Calculated properties

r2SCAN predicts that BaInAmO4 (P21/c) has a magnetic moment per atom of 0.86 μB per atom. r2SCAN predicts that Rh3CoSc4 (No. 123) has a magnetic moment per atom of 0.05 μB per atom. r2SCAN gives Zn3Ni12Cr (No. 123) a magnetic moment per atom of 0.16 μB per atom. r2SCAN+U predicts that PuTlLiCl6 (No. 163) has a magnetic moment per atom of 0.44 μB per atom. r2SCAN predicts that Al3V4 (No. 139) has a magnetic moment per atom of 0.00 μB per atom. r2SCAN gives CuBaF4 (No. 36) a magnetic moment per atom of 0.00 μB per atom. r2SCAN+rVV10 predicts that C6H4N2O7U (No. 19) has a magnetic moment per atom of 0.00 μB per atom. r2SCAN predicts that HfGd2O5 (No. 63) has a magnetic moment per atom of 0.00 μB per atom. r2SCAN+U predicts that WO2F (No. 7) has a magnetic moment per atom of 0.00 μB per atom. r2SCAN predicts that Ga3Cr4Zr2C3 (No. 15) has a magnetic moment per atom of 0.00 μB per atom. r2SCAN gives RbNa2O4 (No. 1) a magnetic moment per atom of 0.14 μB per atom. r2SCAN+rVV10 predicts that PaCaK2Se4 (No. 10) has a magnetic moment per atom of 0.00 μB per atom. r2SCAN+rVV10 gives Pa2TlK3Te6 (No. 12) a magnetic moment per atom of 0.00 μB per atom. r2SCAN+U predicts that PuBiY2O8 (No. 65) has a magnetic moment per atom of 0.00 μB per atom. r2SCAN gives Ca4Sr2Ba3 (No. 12) a magnetic moment per atom of 0.11 μB per atom. r2SCAN+U predicts that TlFePaO5 (P-1) has a magnetic moment per atom of 0.00 μB per atom. r2SCAN gives ZrHf3Sc6 (No. 11) a magnetic moment per atom of 0.00 μB per atom. r2SCAN+rVV10 predicts that Ge2VSe4 (R-3m) has a magnetic moment per atom of 0.00 μB per atom. r2SCAN predicts that Gd3CO2 (No. 71) has a magnetic moment per atom of 0.00 μB per atom. r2SCAN predicts that Al2WV5 (No. 115) has a magnetic moment per atom of 0.00 μB per atom. r2SCAN+U gives Bi2NiAlO6 (R3) a magnetic moment per atom of 0.00 μB per atom. r2SCAN predicts that PtNiFe (No. 9) has a magnetic moment per atom of 1.39 μB per atom. r2SCAN predicts that Co2Ni5 (C2/c) has a magnetic moment per atom of 1.06 μB per atom. r2SCAN gives InGdTeO6 (No. 149) a magnetic moment per atom of 0.78 μB per atom.